We ran SevenNet-l3i5 (machine-learned potential) on orthorhombic Bi4Te3O4 in Amm2 and found that its E_f is -0.74 eV atom⁻¹.
When tetragonal SnZrTe4 in I-4 is calculated with PET-OMAD-S (machine-learned potential), the bulk modulus is 12 GPa.